{"compound": "dimolybdenum carbide", "space_group": "Pbcn", "system": "Pt diffusing by the vacancy mechanism, on Mo's site, paired with a vacancy of Mo, axes a < c < b, rich limits set by the pure elements or spontaneous vacancies, ignoring other compounds", "method": "r2SCAN", "remark": "this method missed its lab check; diffusion in real samples may be far faster", "activation energy of diffusion with equilibrium vacancies, Mo-rich [eV]": 4.79, "activation energy of diffusion with equilibrium vacancies, C-rich [eV]": 4.54}
{"compound": "TiSi2", "space_group": "Cmcm", "system": "Y migration by the vacancy mechanism, on Ti's site, paired with a vacancy of Ti, axes a < c < b, rich limits set by the pure elements or spontaneous vacancies, ignoring other compounds", "method": "r2SCAN", "remark": "this method missed its lab check; an upper bound; diffusion in real samples may be far faster", "activation energy of diffusion with equilibrium vacancies, Ti-rich [eV]": 8.22, "activation energy of diffusion with equilibrium vacancies, Si-rich [eV]": 6.81}
{"compound": "MoP", "space_group": "P-6m2", "system": "Ag migration by the vacancy mechanism, on Mo's site, paired with a vacancy of Mo, rich limits set by the pure elements or spontaneous vacancies, ignoring other compounds", "method": "PBEsol on r2SCAN geometries", "remark": "the same calculation in r2SCAN missed its lab check; a structure wasn't relaxed in its final electronic state; diffusion in real samples may be far faster", "activation energy of diffusion with equilibrium vacancies, Mo-rich [eV]": 6.26, "activation energy of diffusion with equilibrium vacancies, P-rich [eV]": 4.73}
{"compound": "nickel disilicide", "space_group": "Fm-3m", "system": "K diffusing by the vacancy mechanism, on Si's site, paired with a vacancy of Si, rich limits set by the pure elements or spontaneous vacancies, ignoring other compounds", "method": "PBEsol on r2SCAN geometries", "remark": "the same calculation in r2SCAN missed its lab check; diffusion in real samples may be far faster", "activation energy of diffusion with equilibrium vacancies, Ni-rich [eV]": 0.48, "activation energy of diffusion with equilibrium vacancies, Si-rich [eV]": 1.15}
{"compound": "vanadium mononitride", "space_group": "P-6m2", "system": "Ga diffusing by the vacancy mechanism, on V's site, paired with a vacancy of V, rich limits set by the pure elements or spontaneous vacancies, ignoring other compounds", "method": "PBEsol on r2SCAN geometries", "remark": "the same calculation in r2SCAN missed its lab check; a structure wasn't relaxed in its final electronic state; diffusion in real samples may be far faster", "activation energy of diffusion with equilibrium vacancies, V-rich [eV]": 7.01, "activation energy of diffusion with equilibrium vacancies, N-rich [eV]": 4.25}
{"compound": "ruthenium aluminide", "space_group": "Pm-3m", "system": "Rh diffusing by the vacancy mechanism, on Ru's site, paired with a vacancy of Ru, rich limits set by the pure elements or spontaneous vacancies, ignoring other compounds", "method": "PBEsol on r2SCAN geometries", "remark": "the same calculation in r2SCAN missed its lab check; diffusion in real samples may be far faster", "activation energy of diffusion with equilibrium vacancies, Ru-rich [eV]": 4.08, "activation energy of diffusion with equilibrium vacancies, Al-rich [eV]": 2.83}
{"compound": "hafnium", "space_group": "P6_3/mmc", "system": "Ti diffusing by the vacancy mechanism, on Hf's site, paired with a vacancy of Hf", "method": "r2SCAN", "remark": "this method missed its lab check on differences between solutes", "Ea for diffusion, equilibrium cv [eV]": 3.43, "Q at fixed vacancy concentration [eV]": 0.91}
{"compound": "NbN", "space_group": "P-6m2", "system": "Bi migration by the vacancy mechanism, on N's site, paired with a vacancy of N, rich limits set by the pure elements or spontaneous vacancies, ignoring other compounds", "method": "PBEsol on r2SCAN geometries", "remark": "the same calculation in r2SCAN missed its lab check; an upper bound; diffusion in real samples may be far faster", "activation energy of diffusion with equilibrium vacancies, Nb-rich [eV]": 5.22, "activation energy of diffusion with equilibrium vacancies, N-rich [eV]": 7.88}